Formula, Case, Functional, Remark, Result
gaseous NbCl5(py), py: pyridine, PBE0-D3(BJ), -, "shortest Nb-Cl distance, centre to ligand 2.265 Å; longest Nb-Cl bond length, centre to ligand 2.326 Å; Nb-L bond length (L bound through N) 2.375 Å; IAO charge on the central Nb 1.31 e; central-atom Nb charge from Bader charge analysis 2.51 e"
gaseous NbCl5(OH2), name: aquapentachloroniobium, ωB97X-D3(BJ), -, minimum Nb–Cl distance between central atom and ligand 2.234 Å; center-to-ligand d_max(Nb–Cl) 2.330 Å; d(Nb–O) 2.328 Å; min ∠Cl-Nb-Cl 88 degrees; largest Cl–Nb–Cl bond angle 166 degrees; Cl-Nb-O bond angle (min.) 79 degrees
gaseous NbCl4(NH2), -, PBE0-D3(BJ), -, "shortest Nb-Cl distance, centre to ligand 2.281 Å; longest Nb-Cl bond length, centre to ligand 2.318 Å; Nb-L bond length (L bound through N) 1.938 Å; IAO charge on the central Nb 1.38 e; central-atom Nb charge from Bader charge analysis 2.49 e"
gaseous NbCl5(AsH3)⁺, "doublet, in loosely held pieces, cation of: (arsine)pentachloroniobium", ωB97X-D3(BJ), DFT may falsely share the charge between the ion's pieces, smallest Nb–Cl separation 2.214 Å; d(Nb–As) 4.265 Å